Computed values

When SrPbGe2O6 in P4/mmm is calculated with MACE-MPA-0 (machine-learned potential), the ΔEf is -1.89 eV atom⁻¹. We ran r²SCAN+rVV10 on Ge2Bi2STe4 in R3m (remark: doubtful: it includes the strain energy of another functional's geometry) and found that its ΔEf is -0.14 eV atom⁻¹. When YNbCu2Si4 in P4mm is calculated with LAK (remark: doubtful: it includes the strain energy of another functional's geometry), the ΔEf is -0.31 eV atom⁻¹. We ran DFT-r2SCAN on NbWO5 in Pmc21 (remark: doubtful: it includes the strain energy of another functional's geometry) and found that its ΔEf is -2.43 eV atom⁻¹.